- RbRh(SeO<sub>4</sub>)<sub>2</sub> in #148: r²SCAN shifted to the HSE06 gap n(E ⊥ c) at 589 nm 1.91, n<sub>c</sub>(589 nm) 1.87